Q: What does HISS give for BaAg2GeS4 (I222)?
A: The calculated energy gap is 2.2 eV.
When BaAg2GeS4 (tetragonal, I-42m) is measured, the band gap is 2.02 eV.

Task: estimate the HSE06 result for the (001) surface of PdAsS (P213) (5.9 Å film).
Answer: calculated energy gap 0.0 eV